Calculated properties

| crystal | space group | case | functional | remark | result |
|---|---|---|---|---|---|
| SnCoAg2 | P6_3/mmc, #194 | on the lattice of Mg2CoSn | r²SCAN | doubtful; without LO-TO splitting | highest Γ-point phonon frequency 219 1/cm |
| LiCuGa2SeS3 | Cm | - | GGA-PBEsol | - | shear modulus (VRH average) 28.43 GPa; modulus of elasticity (Hill average) 74.22 GPa; highest Γ-point phonon frequency of the simulation cell 426.8 1/cm; excess enthalpy over a mechanical mixture of I-42m LiCuGa2Se4 and I-42m LiCuGa2S4 2.877 meV per atom; Poisson's ratio (Voigt–Reuss–Hill average) 0.305; aggregate compressional wave velocity V_P 4.974 km s⁻¹ |
| Zn2HgMg2Se5 | I-4m2, #119 | at 0.5 GPa | GGA-PBEsol | - | volume 24.8 Å3/atom |
| BiInRb2I6 | R3, #146 | - | DFT-LDA | doubtful: it includes the strain energy of another functional's geometry | E_form -1.16 eV per atom |
| Nb2As | I4/mmm, #139 | - | HSE | - | density of states within about 0.2 eV of the Fermi energy 0.531 states/eV per atom |
| SnCd4S4Te | R3m, #160 | - | PET-OMat-S (machine-learned potential) | - | lowest q = 0 optical phonon frequency ν_opt (minus sign if imaginary) 18.49 1/cm |
| AuTiZr | I4mm, #107 | on the lattice of ZrTiPd | r²SCAN | - | mean nearest-neighbor separation 2.779 angstrom; Au-site bond length averaged over the 13 nearest neighbours 2.991 angstrom |
| Sn2Cs2Br2Cl3I | Amm2, #38 | - | HSE | - | nearest-neighbor distance averaged over Br atoms 2.964 angstrom |
| Al2Ru | Fddd, #70 | +1.5% uniaxial strain along [010] | rev-vdW-DF2 | - | lowest q = 0 optical phonon frequency ν_opt (minus sign if imaginary) 123.7 1/cm |
| ZnCd2MgO4 | R3m, #160 | +5.4% shear strain between [0001] and [11-20] | sX-LDA | - | computed min. direct gap 1.357 eV |
| NbAlCa2O6 | I4/m, #87 | - | GGA-PBEsol | doubtful | m_h* (harmonic average over directions) 1.884 m_0 |
| CsRb2LaI6 | R3 | - | GW (G0W0@HSE06) | - | computed min. direct gap 6.228 eV |